formula; method; magnetic moment [μB/atom]
magnesium scandium selenide spinel; r²SCAN; 0.0